We ran HSE06 on r²SCAN geometries on an In atom (neighbours O at 2.08, 2.17, 2.18, 2.19 and 2.22 Å; nearest metal Zn at 2.92 Å; 2.35 Å from the defect) at an O vacancy (charge +1; the missing O was bonded to 2 In, 1 Ga and 1 Zn; nearest metals Ga at 1.7 Å, In at 2.4 Å, Zn at 2.6 Å, In at 2.8 Å and Zn at 3.2 Å) in amorphous InGaZnO4 (remark: a learned potential made the glass; this form is never the stable one in HSE06) and found that its local s spin magnetization inside the PAW sphere is 0.018 electrons, its p-projected spin density integrated over the atomic PAW sphere is 0.016 electrons and its d contribution to the atomic spin moment inside the PAW sphere is 0.006 electrons.